[HISS] single N-for-O substitution in an amorphous oxide with cation composition In:Ga:Zn = 10:1:1, O site, pre-defect bonds to In of 2.07/2.10/2.16 Å, E_F = E_C, vs. ½N2 and ½O2 (remark: a learned potential made the glass; not checked against measurements, and a related check on crystals missed; one site in one model): charged-state formation energy (q = +1) = 5.83 eV, charged-state formation energy (q = -1) = 4.75 eV
[optB88-vdW//rev-vdW-DF2] AlCl3I adsorbate on Al3Ta(110), Al-terminated (remark: the same calculation in rev-vdW-DF2 missed its lab check; some starts fell apart, so it may be short-lived): ΔE_f [Al(s), HCl(g), HI(g), H2(g) reference] = -6.55 eV
[r2SCAN] O at an interstitial site in amorphous Ga-Zn oxide (Ga:Zn = 5:1 at. ratio), at a site where it rests at charge 0 as a peroxide ion, with O bonded to Ga at 2.00 Å, Zn at 2.32 Å, and O bonded to Ga at 1.89 Å, Ga at 1.93 Å, Fermi level at the conduction band minimum, against ½O2 (remark: a learned potential made the glass; not checked against measurements, and a related check on crystals missed; a single hole may be bound too weakly; one site in one model): charged-state formation energy (q = -1) = -0.24 eV
[r²SCAN+rVV10//rev-vdW-DF2] Al(CH3) adsorbed on W(110) (remark: the same calculation in rev-vdW-DF2 missed its lab check): formation energy (reference species: Al(s), CH4(g), H2(g)) = -0.88 eV